According to DFT (r2SCAN), a carbon–sulfur defect pair (C_O–S_O) in quartz (silica) (P3221, trigonal) (remark: C_O–S_O(-2) has rearranged away from the named sites) has a complex binding energy for C_O^{-2} + S_O^{0} → (C_O-S_O)^{-2} (energy released on pairing) of 1.51 eV.